[DFT (PBEsol)] Ba2ZrTiO6 in P4/mmm, uniaxial [110] strain of -1.6%: energy relative to the unstrained cell = 3.002 meV/atom, uniaxial stress, positive in tension = -4.216 GPa